Simulation summary

Ti3Pb2S2 [R-3m] by LDA (remark: without LO-TO splitting) → highest-frequency Γ mode without LO–TO splitting 448 1/cm
HfZrN2 [P-6m2], -3.6% biaxial strain in the (0001) plane by PBEsol → lowest ω_opt(Γ) (< 0 if imaginary) 170.8 1/cm
InCuO [C2/c], at 2.5 GPa by r2SCAN+D3(BJ) → average DOS within approximately ±0.4 eV of the Fermi level 0.179 states/eV per atom
cubic Li3Bi [#225], -2.25% uniaxial strain along [111] by PBEsol (remark: without LO-TO splitting) → highest-frequency Γ mode without LO–TO splitting 351 1/cm